Calculations on the aqueous cleavage of the Si-O bond of SiF3-OSi(CH3)3 (a cluster model of a silylated oxide or low-k film) by H3PO4 (3 further explicit waters, etchant at 1 mol/L, associative path) with LC-ωPBE-D3(BJ)/SMD//B3LYP-D4 (remark: this method missed its lab check) yield a G(reactant complex) − G(separated reactants) at 25 °C of 33.2 kJ mol⁻¹, an activation free energy from the separated reactants to the first transition state (Si–O bond formation) at 25 °C of 36.8 kJ mol⁻¹, a Gibbs free energy at 25 °C of adduct intermediate Int1 referenced to the infinitely separated reactants of 20.9 kJ mol⁻¹, a Gibbs energy of the Si–O bond-forming transition state (TS2) at 25 °C measured from the reactants at infinite separation of 37.5 kJ mol⁻¹, a Gibbs free energy of the second intermediate (adduct) relative to the separated reactants at 25 °C of 23.7 kJ mol⁻¹ and a G_rel of the 3rd intermediate (adduct, T = 25 °C, zero at isolated reactants) of 21.5 kJ mol⁻¹.
Calculations on the oxidation of the Si–Si bond in the silicon cluster model SiF3-Si(SiH3)3 by HO2⁻ in aqueous solution (3 further explicit waters, etchant at 1 mol/L, multistep oxidation) with ωB97M-V/SMD//B3LYP-D4 (remark: this method missed its lab check) yield a G(reactant complex) − G(separated reactants) at 25 °C of 16.8 kJ mol⁻¹, a ΔG(separated reactants → intermediate adduct) at 25 °C of -60.8 kJ mol⁻¹, a Gibbs energy of the second transition state relative to the separated reactants (2 Si-O bonds form, Si-Si breaks, O-O breaks and 2 H transfers, 25 °C) of -25.1 kJ/mol and a G(product complex) − G(separated reactants) at 25 °C of -578.6 kJ mol⁻¹.
With ωB97M-V/C-PCM//B3LYP-D4, we obtain for the aqueous cleavage of the Ge-Si bond of GeH2(SiH3)-SiH3 (a cluster model of SiGe) by HF with HCl (3 further explicit waters, etchant at 1 mol/L, its parts already together, direct path with no adduct) (remark: this method missed its lab check) a G(reactant complex) − G(separated reactants) at 25 °C of 41.5 kJ mol⁻¹, a Gibbs energy of activation Δ‡G with respect to the separate reactants (Ge-F forms as Ge-Si breaks, transfer of 3 H, T = 25 °C) of 172.2 kJ mol⁻¹ and a G(product complex) − G(separated reactants) at 25 °C of 22.1 kJ mol⁻¹.
With PBE0-D3(BJ)/SMD//B3LYP-D4, we obtain for the aqueous cleavage of the Hf-O bond of Hf(OH)3-OZr(OH)3 (a cluster model of doped or mixed HfO2) by acid hydrolysis with H3O⁺ (3 further explicit waters, etchant at 1 mol/L, hydrolysis) (remark: this method missed its lab check; includes the metal's uptake of water; the metal may hold too few waters; forms with a further bridge, which can be much lower, were left out) a G(reactant complex) − G(separated reactants) at 25 °C of -74.5 kJ mol⁻¹, an activation free energy ΔG‡ for breaking the Hf-O bond at 25 °C (referenced to infinitely separated reactants) of -25.7 kJ mol⁻¹ and a G(product complex) − G(separated reactants) at 25 °C of -60.2 kJ mol⁻¹.
Calculations on the Si-N cleavage reaction in silicon nitride wet etching by aqueous OH⁻ (model cluster Si(OH)3-NH2) (no further explicit waters, etchant at 1 mol/L, associative path) with PBE0-D3(BJ)/SMD//B3LYP-D4 (remark: this method missed its lab check; with so few waters the separated reactants lie too high, so the etchant seems too reactive) yield a G(reactant complex) − G(separated reactants) at 25 °C of -47.9 kJ mol⁻¹, an activation free energy from the separated reactants to the first transition state (Si–O bond formation) at 25 °C of 40.8 kJ mol⁻¹, a ΔG(separated reactants → intermediate adduct) at 25 °C of -15.9 kJ mol⁻¹ and a G(product complex) − G(separated reactants) at 25 °C of -83.6 kJ mol⁻¹.
Calculations on the aqueous cleavage of the Si-O bond of Si(OH)-O at a corner of the prism Si6O9, on the edge between its two triangles, whose other corners bear H (a cluster model of SiO2) by OH⁻ (3 further explicit waters, etchant at 1 mol/L, associative path) with PBE0-D3(BJ)/SMD//B3LYP-D4 (remark: this method missed its lab check) yield a G(reactant complex) − G(separated reactants) at 25 °C of -28.0 kJ mol⁻¹, a G(TS1) − G(separated reactants) for Si–O bond formation with H transfer at 25 °C of 41.9 kJ mol⁻¹, a ΔG(separated reactants → intermediate adduct) at 25 °C of -3.8 kJ mol⁻¹, a Gibbs energy at 25 °C of the second transition state, where the silicon–oxygen bond breaks, referenced to infinitely separated reactants of 30.6 kJ mol⁻¹ and a G(product complex) − G(separated reactants) at 25 °C of -36.8 kJ mol⁻¹.
Calculations on the Y-O bond-breaking step in the wet etch of Y(OH)2(H2O)-OSi(OH)3 (cluster model of Y silicate) by aqueous HF with H3O⁺ (3 further explicit waters, etchant at 1 mol/L, its parts already together, a path on which the metal first binds the new group) with ωB97M-V/SMD//B3LYP-D4 (remark: this method missed its lab check; includes the metal's uptake of water; the metal may hold too few waters; forms with a further bridge, which can be much lower, were left out) yield a G(reactant complex) − G(separated reactants) at 25 °C of -144.8 kJ mol⁻¹, an activation free energy from the separated reactants to the first transition state (Y–F bond formation) at 25 °C of -132.7 kJ mol⁻¹, a ΔG of the first intermediate (bond unbroken, new non-aqua ligand on the metal) vs. separated reactants at 25 °C of -184.6 kJ mol⁻¹, a free energy of intermediate 2, with the bond unbroken and a new non-aqua ligand on the metal centre, relative to the isolated reactants at 25 °C of -133.0 kJ mol⁻¹ and a G(product complex) − G(separated reactants) at 25 °C of -135.7 kJ mol⁻¹.
Calculations on the aqueous cleavage of the Si-O bond of Si(OSi(OH)3)2F-OSi(OH)3 (a cluster model of SiO2) by OH⁻ (3 further explicit waters, etchant at 1 mol/L, associative path) with ωB97M-V/SMD//B3LYP-D4 (remark: this method missed its lab check) yield a G(reactant complex) − G(separated reactants) at 25 °C of -51.0 kJ mol⁻¹, a G(TS1) − G(separated reactants) for Si–O bond formation with H transfer at 25 °C of 5.6 kJ mol⁻¹, a ΔG(separated reactants → intermediate adduct) at 25 °C of -40.4 kJ mol⁻¹, a Gibbs energy at 25 °C of the second transition state, where the silicon–oxygen bond breaks, referenced to infinitely separated reactants of -14.1 kJ mol⁻¹ and a G(product complex) − G(separated reactants) at 25 °C of -41.8 kJ mol⁻¹.
Calculations on the aqueous cleavage of the Si-O bond of Si(OSiH3)2(OH)-OSiH3 (a cluster model of SiO2) by water (helped by ethylenediamine) (3 further explicit waters, etchant at 1 mol/L, associative path) with LC-ωPBE-D3(BJ)/SMD//B3LYP-D4 (remark: this method missed its lab check) yield a G(reactant complex) − G(separated reactants) at 25 °C of -2.5 kJ mol⁻¹, a G(TS1) − G(separated reactants) for Si–O bond formation with H transfer at 25 °C of 44.6 kJ mol⁻¹, a Gibbs free energy at 25 °C of adduct intermediate Int1 referenced to the infinitely separated reactants of 37.5 kJ mol⁻¹, a Gibbs free energy of the second intermediate (adduct) relative to the separated reactants at 25 °C of 14.6 kJ mol⁻¹, a G(TS3, Si-O breaking) − ΣG(isolated reactants) at 25 °C of 48.0 kJ mol⁻¹ and a G(product complex) − G(separated reactants) at 25 °C of 3.7 kJ mol⁻¹.
With ωB97M-V/SMD//B3LYP-D4, we obtain for the water-induced splitting of the Si–N linkage of Si(NH2)(OH)2-NH2 (a molecular model of silicon nitride) in aqueous media (3 further explicit waters, in pure water, associative path) (remark: this method missed its lab check) a G(reactant complex) − G(separated reactants) at 25 °C of 9.0 kJ mol⁻¹, an activation free energy from the separated reactants to the first transition state (Si–O bond formation) at 25 °C of 54.1 kJ mol⁻¹, a Gibbs free energy at 25 °C of adduct intermediate Int1 referenced to the infinitely separated reactants of 52.7 kJ mol⁻¹, a TS2 free energy referenced to the free reactants (H-transfer step, T = 25 °C) of 56.9 kJ mol⁻¹, a Gibbs free energy of the second intermediate (adduct) relative to the separated reactants at 25 °C of 56.0 kJ mol⁻¹ and a G_rel of the 3rd intermediate (adduct, T = 25 °C, zero at isolated reactants) of -7.3 kJ mol⁻¹.
With LC-ωPBE-D3(BJ)/SMD//B3LYP-D4, we obtain for H3O⁺-promoted hydrolysis of the B-F bond of [B(OH)2F-F]⁻ in water (3 further explicit waters, etchant at 1 mol/L, dissociative path) (remark: this method missed its lab check) a G(reactant complex) − G(separated reactants) at 25 °C of 4.0 kJ mol⁻¹, a Gibbs energy of the first transition state relative to the separated reactants (B-F breaks and H transfer, 25 °C) of 55.9 kJ/mol, a ΔG(separated reactants → intermediate) for bond cleavage without replacement at 25 °C of 32.4 kJ mol⁻¹, a Gibbs energy of the B–O bond-forming transition state (TS2) at 25 °C measured from the reactants at infinite separation of 57.0 kJ mol⁻¹ and a G(product complex) − G(separated reactants) at 25 °C of 24.8 kJ mol⁻¹.
With PBE0-D3(BJ)/SMD//B3LYP-D4, we obtain for the reaction of the F⁻ anion with SiH2F–GeH3 (model compound for SiGe) that cleaves the Si–Ge linkage in water (3 further explicit waters, etchant at 1 mol/L, associative path) (remark: this method missed its lab check) a G(reactant complex) − G(separated reactants) at 25 °C of 38.6 kJ mol⁻¹, a Gibbs free energy at 25 °C of adduct intermediate Int1 referenced to the infinitely separated reactants of 5.6 kJ mol⁻¹, a Gibbs free energy of the second intermediate (adduct) relative to the separated reactants at 25 °C of 47.8 kJ mol⁻¹, a G(TS3, Si-Ge breaking) − ΣG(isolated reactants) at 25 °C of 53.6 kJ mol⁻¹, a relative Gibbs energy of IM3 at 25 °C (bond broken, new group bound to the center, separated reactants = 0) of 29.6 kJ mol⁻¹ and a ΔG(TS4) vs. separated reactants (H transfer, 25 °C) of 33.7 kJ mol⁻¹.
Calculations on the cleavage of the Si–N bond of the silicon nitride cluster model Si(OH)3-NH2 by HCl in aqueous solution (3 further explicit waters, etchant at 1 mol/L, its parts already together, associative path) with DLPNO-CCSD(T)/CBS//B3LYP-D4 plus ωB97M-V/SMD solvation (remark: this method missed its lab check) yield a G(reactant complex) − G(separated reactants) at 25 °C of -30.4 kJ mol⁻¹, an activation free energy from the separated reactants to the first transition state (Si–Cl bond formation) at 25 °C of -5.7 kJ mol⁻¹, a ΔG(separated reactants → intermediate adduct) at 25 °C of -16.7 kJ mol⁻¹, a Gibbs energy at 25 °C of the second transition state, where the silicon–nitrogen bond breaks, referenced to infinitely separated reactants of 14.3 kJ mol⁻¹ and a G(product complex) − G(separated reactants) at 25 °C of -10.5 kJ mol⁻¹.
With r2SCAN-D4/SMD//B3LYP-D4, we obtain for the aqueous reaction between the OH⁻ anion and Ge(OH)3-H that breaks the Ge–H bond (3 further explicit waters, etchant at 1 mol/L, associative path) (remark: this method missed its lab check) a G(reactant complex) − G(separated reactants) at 25 °C of -3.1 kJ mol⁻¹, a G(TS1) − G(separated reactants) for Ge–O bond formation with H transfer at 25 °C of 20.6 kJ mol⁻¹, a Gibbs free energy at 25 °C of adduct intermediate Int1 referenced to the infinitely separated reactants of 2.1 kJ mol⁻¹, a Gibbs energy at 25 °C of the second transition state, where the germanium–hydrogen bond breaks, referenced to infinitely separated reactants of 77.5 kJ mol⁻¹, a Gibbs energy of the 2nd intermediate with respect to the infinitely separated reactants at 25 °C (bond ruptured, new group attached to the centre) of 67.0 kJ mol⁻¹ and a ΔG‡ for H transfer via TS3 measured from the separated reactants at 25 °C of 64.8 kJ mol⁻¹.
With LC-ωPBE-D3(BJ)/SMD//B3LYP-D4, we obtain for aqueous-phase Si–Ge bond scission in the SiGe cluster model SiH2(GeH3)-GeH3 by HO2⁻ without O–O cleavage in the anion (3 further explicit waters, etchant at 1 mol/L, associative path) (remark: this method missed its lab check) a G(reactant complex) − G(separated reactants) at 25 °C of 19.7 kJ mol⁻¹, an activation free energy from the separated reactants to the first transition state (Si–O bond formation) at 25 °C of 36.1 kJ mol⁻¹, a Gibbs free energy at 25 °C of adduct intermediate Int1 referenced to the infinitely separated reactants of 30.5 kJ mol⁻¹, a Gibbs energy of the 2nd intermediate with respect to the infinitely separated reactants at 25 °C (bond ruptured, new group attached to the centre) of 54.0 kJ mol⁻¹, a ΔG‡ for H transfer via TS3 measured from the separated reactants at 25 °C of 53.2 kJ mol⁻¹ and a G(product complex) − G(separated reactants) at 25 °C of -43.0 kJ mol⁻¹.
With LC-ωPBE-D3(BJ)/SMD//B3LYP-D4, we obtain for the HF-assisted hydrolysis of the Si–Si bond in the silicon cluster model Si(SiH3)(OH)2-SiH3 in aqueous solution (3 further explicit waters, etchant at 1 mol/L, direct path with no adduct) (remark: this method missed its lab check) a G(reactant complex) − G(separated reactants) at 25 °C of 25.0 kJ mol⁻¹, a ΔG‡ relative to separated reactants at 25 °C (TS1: Si–O forming, Si–Si breaking, H transfer) of 113.3 kJ mol⁻¹, a Gibbs free energy of the intermediate (bond cleaved, new group on the central atom) relative to the separated reactants at 25 °C of 110.6 kJ mol⁻¹, a ΔG(TS2, 2 H transfers) vs. separated reactants at 25 °C of 108.5 kJ mol⁻¹ and a G(product complex) − G(separated reactants) at 25 °C of -78.0 kJ mol⁻¹.
With PBE0-D3(BJ)/SMD//B3LYP-D4, we obtain for the reaction Si(SiH3)2(OH)-SiH3 + H2O (Si-Si cleavage, aqueous, Si cluster model) (4 further explicit waters, in pure water, associative path) (remark: this method missed its lab check) a G(reactant complex) − G(separated reactants) at 25 °C of 14.6 kJ mol⁻¹, a free energy of TS1 with respect to the isolated reactants at 25 °C (Si–O formation with 2 H transfers) of 88.4 kJ mol⁻¹, a Gibbs free energy at 25 °C of adduct intermediate Int1 referenced to the infinitely separated reactants of 86.9 kJ mol⁻¹, a Gibbs free energy of the second intermediate (adduct) relative to the separated reactants at 25 °C of 98.2 kJ mol⁻¹, a Gibbs energy of the third transition state relative to the separated reactants (Si-Si breaks and H transfer, 25 °C) of 101.7 kJ/mol and a relative Gibbs energy of IM3 at 25 °C (bond broken, new group bound to the center, separated reactants = 0) of 91.7 kJ mol⁻¹.
With ωB97M-V/C-PCM//B3LYP-D4, we obtain for Sn–O bond cleavage in Sn(CH3)(OH)2-OSn(OH)2CH3 (tin-oxo photoresist cluster model) by HBr in aqueous solution (3 further explicit waters, etchant at 1 mol/L, its parts already together, a path on which the metal first binds the new group) (remark: this method missed its lab check; includes the metal's uptake of water; the metal may hold too few waters; forms with a further bridge, which can be much lower, were left out) a G(reactant complex) − G(separated reactants) at 25 °C of -49.7 kJ mol⁻¹, an activation free energy from the separated reactants to the first transition state (Sn–Br bond formation) at 25 °C of -29.6 kJ mol⁻¹, a relative free energy of the pre-cleavage intermediate carrying a new non-aqua ligand on the metal (25 °C, sum of isolated reactants set to zero) of -80.3 kJ mol⁻¹ and a G(product complex) − G(separated reactants) at 25 °C of -48.3 kJ mol⁻¹.
Calculations on the Ga–O bond-breaking reaction between HF2⁻ and Ga(OH)2(H2O)-OSi(OH)3 (gallium silicate in the cluster approximation) under aqueous conditions (3 further explicit waters, etchant at 1 mol/L, a path on which the metal first binds the new group) with ωB97M-V/C-PCM//B3LYP-D4 (remark: this method missed its lab check; includes the metal's uptake of water; the metal may hold too few waters; forms with a further bridge, which can be much lower, were left out) yield a G(reactant complex) − G(separated reactants) at 25 °C of -13.3 kJ mol⁻¹, a G(TS1) − G(separated reactants) for Ga–F bond formation with H transfer at 25 °C of 4.8 kJ mol⁻¹, a ΔG of the first intermediate (bond unbroken, new non-aqua ligand on the metal) vs. separated reactants at 25 °C of -43.7 kJ mol⁻¹, a Gibbs energy of the Ga–F bond-forming transition state (TS2) at 25 °C measured from the reactants at infinite separation of -7.6 kJ mol⁻¹, a free energy of intermediate 2, with the bond unbroken and a new non-aqua ligand on the metal centre, relative to the isolated reactants at 25 °C of -57.0 kJ mol⁻¹ and a ΔG‡ for H transfer via TS3 measured from the separated reactants at 25 °C of -20.5 kJ mol⁻¹.
Calculations on the aqueous WO2(OH)-OWO2OH + OH⁻ reaction (W–O cleavage, WO3 cluster model) (2 further explicit waters, etchant at 1 mol/L, hydrolysis) with ωB97M-V/SMD//B3LYP-D4 (remark: this method missed its lab check; includes the metal's uptake of water; the metal may hold too few waters; forms with a further bridge, which can be much lower, were left out) yield a G(reactant complex) − G(separated reactants) at 25 °C of -100.4 kJ mol⁻¹, an activation free energy ΔG‡ for breaking the W-O bond at 25 °C (referenced to infinitely separated reactants) of -87.8 kJ mol⁻¹ and a G(product complex) − G(separated reactants) at 25 °C of -93.3 kJ mol⁻¹.
With ωB97M-V/SMD//B3LYP-D4, we obtain for the aqueous cleavage of the Si-Si bond of Si(OH)2F-SiH3 (a cluster model of silicon) by F⁻ (3 further explicit waters, etchant at 1 mol/L, associative path) (remark: this method missed its lab check) a G(reactant complex) − G(separated reactants) at 25 °C of 14.8 kJ mol⁻¹, an activation free energy from the separated reactants to the first transition state (Si–F bond formation) at 25 °C of 19.9 kJ mol⁻¹, a Gibbs free energy at 25 °C of adduct intermediate Int1 referenced to the infinitely separated reactants of -1.5 kJ mol⁻¹, a relative Gibbs energy of TS2 (Si-Si cleavage, 25 °C, separated reactants = 0) of 49.0 kJ mol⁻¹, a Gibbs energy of the 2nd intermediate with respect to the infinitely separated reactants at 25 °C (bond ruptured, new group attached to the centre) of 26.6 kJ mol⁻¹ and a G(product complex) − G(separated reactants) at 25 °C of -114.7 kJ mol⁻¹.
With PBE0-D3(BJ)/SMD//B3LYP-D4, we obtain for the aqueous oxidation of the Si-C bond of SiF3-CH3 (a cluster model of a low-k organosilicate) by HO2⁻ (3 further explicit waters, etchant at 1 mol/L, multistep oxidation) (remark: this method missed its lab check) a G(reactant complex) − G(separated reactants) at 25 °C of 34.3 kJ mol⁻¹, a ΔG(separated reactants → intermediate adduct) at 25 °C of -19.0 kJ mol⁻¹, a Gibbs energy of the second transition state relative to the separated reactants (Si-O forms, C-O forms, Si-C breaks, O-O breaks and H transfer, 25 °C) of 73.4 kJ/mol and a G(product complex) − G(separated reactants) at 25 °C of -374.8 kJ mol⁻¹.
Calculations on the aqueous cleavage of the Si-O bond of Si(CH3)2(CH2OC(O)(C(CH3)(=CH2)))-OCH2CH3 by acid hydrolysis with H3O⁺ (3 further explicit waters, etchant at 1 mol/L, associative path) with ωB97M-V/SMD//B3LYP-D4 (remark: this method missed its lab check) yield a G(reactant complex) − G(separated reactants) at 25 °C of 20.4 kJ mol⁻¹, a G(TS1) − G(separated reactants) for Si–O bond formation with H transfer at 25 °C of 63.5 kJ mol⁻¹, a ΔG(separated reactants → intermediate adduct) at 25 °C of 50.4 kJ mol⁻¹, a free energy of the second transition state (Si–O bond breaking and hydrogen transfer) with respect to the isolated reactants at 25 °C of 64.2 kJ mol⁻¹ and a G(product complex) − G(separated reactants) at 25 °C of 18.3 kJ mol⁻¹.
Calculations on the aqueous cleavage of the Si-Si bond of SiF-Si at a corner of a ten-atom cage cut from silicon and capped with H, as on a (111) face (a cluster model of silicon) by HF (3 further explicit waters, etchant at 1 mol/L, associative path) with ωB97M-V/SMD//B3LYP-D4 (remark: this method missed its lab check) yield a G(reactant complex) − G(separated reactants) at 25 °C of 27.6 kJ mol⁻¹, a free energy of TS1 with respect to the isolated reactants at 25 °C (Si–F formation with 2 H transfers) of 54.3 kJ mol⁻¹, a Gibbs free energy at 25 °C of adduct intermediate Int1 referenced to the infinitely separated reactants of 50.6 kJ mol⁻¹, a Gibbs energy of the 2nd intermediate with respect to the infinitely separated reactants at 25 °C (bond ruptured, new group attached to the centre) of 87.7 kJ mol⁻¹, a ΔG‡ for H transfer via TS3 measured from the separated reactants at 25 °C of 100.1 kJ mol⁻¹ and a G(product complex) − G(separated reactants) at 25 °C of -55.3 kJ mol⁻¹.
With DLPNO-CCSD(T)/CBS//B3LYP-D4 plus ωB97M-V/SMD solvation, we obtain for the attack of HF2⁻ on Si(OH)3-CH2SiH3 (a cluster representing SiC or SiCO) with Si–C cleavage in water (no further explicit waters, etchant at 1 mol/L, associative path) (remark: this method missed its lab check; with so few waters the separated reactants lie too high, so the etchant seems too reactive) a G(reactant complex) − G(separated reactants) at 25 °C of -2.7 kJ mol⁻¹, an activation free energy from the separated reactants to the first transition state (Si–F bond formation) at 25 °C of 38.8 kJ mol⁻¹, a ΔG(separated reactants → intermediate adduct) at 25 °C of 20.8 kJ mol⁻¹, a ΔG(isolated reactants → transition state 2) for Si–C cleavage accompanied by H transfer at 25 °C of 119.1 kJ mol⁻¹ and a G(product complex) − G(separated reactants) at 25 °C of -112.4 kJ mol⁻¹.
Calculations on the aqueous cleavage of the Zr-N bond of Zr(OH)3-NHZr(OH)3 (a cluster model of the oxidised surface of a nitride of Zr) by HF (3 further explicit waters, etchant at 1 mol/L, a path on which the metal first binds the new group) with r2SCAN-D4/SMD//B3LYP-D4 (remark: this method missed its lab check; includes the metal's uptake of water; the metal may hold too few waters; forms with a further bridge, which can be much lower, were left out) yield a G(reactant complex) − G(separated reactants) at 25 °C of -138.7 kJ mol⁻¹, an activation free energy from the separated reactants to the first transition state (Zr–F bond formation) at 25 °C of -117.5 kJ mol⁻¹, a relative free energy of the pre-cleavage intermediate carrying a new non-aqua ligand on the metal (25 °C, sum of isolated reactants set to zero) of -168.3 kJ mol⁻¹ and a G(product complex) − G(separated reactants) at 25 °C of -222.6 kJ mol⁻¹.
Calculations on the wet-etch step in which HF in water breaks the Si-H bond of SiF3-H (3 further explicit waters, etchant at 1 mol/L, associative path) with LC-ωPBE-D3(BJ)/SMD//B3LYP-D4 (remark: this method missed its lab check) yield a G(reactant complex) − G(separated reactants) at 25 °C of 32.6 kJ mol⁻¹, a Gibbs free energy at 25 °C of adduct intermediate Int1 referenced to the infinitely separated reactants of 1.3 kJ mol⁻¹, a Gibbs energy of the Si–O bond-forming transition state (TS2) at 25 °C measured from the reactants at infinite separation of 28.0 kJ mol⁻¹, a Gibbs free energy of the second intermediate (adduct) relative to the separated reactants at 25 °C of 22.0 kJ mol⁻¹, a Gibbs energy of the third transition state relative to the separated reactants (Si-H breaks and H transfer, 25 °C) of 47.8 kJ/mol and a G(product complex) − G(separated reactants) at 25 °C of -79.9 kJ mol⁻¹.
With LC-ωPBE-D3(BJ)/SMD//B3LYP-D4, we obtain for the aqueous oxidation of the Si-H bond of Si-H on the dimer of a nine-atom cage cut from Si(100) and capped with H (a cluster model of silicon) by H2O2 (3 further explicit waters, etchant at 1 mol/L, multistep oxidation) (remark: this method missed its lab check) a G(reactant complex) − G(separated reactants) at 25 °C of 25.0 kJ mol⁻¹, a free energy of TS1 with respect to the isolated reactants at 25 °C (Si–O formation with 2 H transfers) of 114.6 kJ mol⁻¹, a ΔG(separated reactants → intermediate adduct) at 25 °C of 112.7 kJ mol⁻¹, a relative Gibbs energy of TS2 at 25 °C (forming H–O, breaking Si–H and O–O, separated reactants = 0) of 160.2 kJ mol⁻¹ and a G(product complex) − G(separated reactants) at 25 °C of -385.4 kJ mol⁻¹.
With PBE0-D3(BJ)/SMD//B3LYP-D4, we obtain for Si(OH)2F–OSiH3 + H2O (aqueous Si–O cleavage assisted by HF, SiO2 cluster model) (3 further explicit waters, etchant at 1 mol/L, associative path) (remark: this method missed its lab check) a G(reactant complex) − G(separated reactants) at 25 °C of 14.1 kJ mol⁻¹, a G(TS1) − G(separated reactants) for Si–O bond formation with H transfer at 25 °C of 66.7 kJ mol⁻¹, a Gibbs free energy at 25 °C of adduct intermediate Int1 referenced to the infinitely separated reactants of 57.8 kJ mol⁻¹, a Gibbs free energy of the second intermediate (adduct) relative to the separated reactants at 25 °C of 58.0 kJ mol⁻¹, a G(TS3, Si-O breaking) − ΣG(isolated reactants) at 25 °C of 60.7 kJ mol⁻¹ and a G(product complex) − G(separated reactants) at 25 °C of 25.2 kJ mol⁻¹.
Calculations on the oxidative attack of H2O2 on the Ge–Si bond of the Ge(GeH3)(SiH3)(OH)–SiH3 cluster model of SiGe in water (3 further explicit waters, etchant at 1 mol/L, multistep oxidation) with LC-ωPBE-D3(BJ)/SMD//B3LYP-D4 (remark: this method missed its lab check) yield a G(reactant complex) − G(separated reactants) at 25 °C of 18.5 kJ mol⁻¹, a free energy of TS1 with respect to the isolated reactants at 25 °C (Si–O formation with 2 H transfers) of 89.8 kJ mol⁻¹, a free energy ΔG of the first reaction intermediate (scissile bond intact) relative to the separate reactants at 25 °C of 68.3 kJ mol⁻¹, a G(INT2) − G(separated reactants) at 25 °C (bond cleaved, no new bond in its place) of 73.4 kJ mol⁻¹, a Gibbs energy of the third transition state relative to the separated reactants (Ge-O forms and O-O breaks, 25 °C) of 115.6 kJ/mol and a G(product complex) − G(separated reactants) at 25 °C of -420.3 kJ mol⁻¹.
With LC-ωPBE-D3(BJ)/SMD//B3LYP-D4, we obtain for Ti–O bond cleavage by F⁻ in the titanium silicate cluster model Ti(OH)3-OSi(OH)3 in aqueous solution (3 further explicit waters, etchant at 1 mol/L, a path on which the metal first binds the new group) (remark: this method missed its lab check; includes the metal's uptake of water; the metal may hold too few waters; forms with a further bridge, which can be much lower, were left out) a G(reactant complex) − G(separated reactants) at 25 °C of 2.6 kJ mol⁻¹, an activation free energy from the separated reactants to the first transition state (Ti–F bond formation) at 25 °C of 19.5 kJ mol⁻¹, a ΔG of the first intermediate (bond unbroken, new non-aqua ligand on the metal) vs. separated reactants at 25 °C of -22.5 kJ mol⁻¹, a ΔG(TS2, 2 H transfers) vs. separated reactants at 25 °C of 22.1 kJ mol⁻¹, a free energy of intermediate 2, with the bond unbroken and a new non-aqua ligand on the metal centre, relative to the isolated reactants at 25 °C of 7.5 kJ mol⁻¹ and a G(TS3, Ti-O breaking) − ΣG(isolated reactants) at 25 °C of 14.1 kJ mol⁻¹.
Calculations on the aqueous cleavage of the Si-Si bond of Si(SiH3)3-SiH3 (a cluster model of silicon) by water (3 further explicit waters, in pure water, direct path with no adduct) with PBE0-D3(BJ)/SMD//B3LYP-D4 (remark: this method missed its lab check) yield a G(reactant complex) − G(separated reactants) at 25 °C of 21.6 kJ mol⁻¹, a ΔG‡ relative to separated reactants at 25 °C (TS1: Si–O forming, Si–Si breaking, H transfer) of 151.0 kJ mol⁻¹, a Gibbs free energy of the intermediate (bond cleaved, new group on the central atom) relative to the separated reactants at 25 °C of 137.5 kJ mol⁻¹ and a G(product complex) − G(separated reactants) at 25 °C of 1.0 kJ mol⁻¹.